{"formula": "substrate-free ZrO2 film 8 cation layers thick, cut parallel to the (-101) plane of the monoclinic P21/c crystal", "case": "O adatoms bound as peroxide, 3 per 35 Å² on each surface", "xc": "one-shot HSE06 on r²SCAN+rVV10 orbitals and geometries", "remark": "not checked against measurements", "surface energy γ (mean of both faces, relative to the crystal and free O2 at 0 K) [J m⁻²]": 2.1, "energy with respect to the bulk monoclinic (P21/c) phase and isolated O2 at 0 K [meV per cation]": 585.1, "oxygen adsorption energy E_ads per adatom in the peroxo configuration, with respect to the clean film and O2 (exothermic if negative) [eV]": 0.554, "ionisation energy minus that of the adsorbate-free film (taken from the bulk valence band edge, mean of both sides) [eV]": 1.67}
{"formula": "free-standing (110) slab of tetragonal (P42/nmc) Hf0.5Zr0.5O2 with 8 cation layers", "case": "planes indexed in a 3.6 × 3.6 × 5.2 Å lattice, alternating hafnium and zirconium planes, 2 F replacing oxygen at each of 2 site(s) per 26 Å² per face", "xc": "HSE06 on r²SCAN+rVV10 geometries", "remark": "not checked against measurements; it may have no barrier to the lower form; only metastable", "surface energy γ (mean of both faces, relative to the crystal and free HF and H2O at 0 K) [J m⁻²]": -1.4, "formation energy relative to bulk monoclinic P21/c and gas-phase HF and H2O at 0 K [meV per cation]": -164.8, "substitution energy per O replaced with 2 F, relative to the clean slab, with HF as reactant and H2O as by-product (negative if exothermic) [eV]": -2.489, "magnitude of the vacuum-level offset between the two faces [eV]": 0.08, "ionisation energy minus that of the adsorbate-free film (taken from the bulk valence band edge, mean of both sides) [eV]": 0.31}
{"formula": "unsupported (100) thin film of polar orthorhombic HfO2 (space group Pmn21) with a thickness of 7 metal-atom layers", "case": "indices based on a 3.4 × 5.1 × 3.8 Å unit cell, bare surfaces", "xc": "one-shot HSE06 on r²SCAN+rVV10 orbitals and geometries", "remark": "not checked against measurements; it may have no barrier to the lower form; only metastable", "surface energy γ (mean of both faces) [J m⁻²]": 1.8, "energy with respect to the bulk monoclinic (P21/c) phase [meV per cation]": 775.9}
{"formula": "unsupported 6-cation-layer slab model of the rutile (P42/mnm) TiO2 (100) surface", "case": "2×2 lateral supercell (A = 54 Å²), top and bottom surfaces each carrying 1 H2O", "xc": "one-shot HSE06 on r²SCAN+rVV10 orbitals and geometries", "remark": "the same calculation in r2SCAN+rVV10 missed its lab check", "surface energy γ (mean of both faces, relative to the crystal and free H2O at 0 K) [J m⁻²]": 0.5, "adsorption energy per H2O relative to the bare film (negative if favorable) [eV]": -0.930}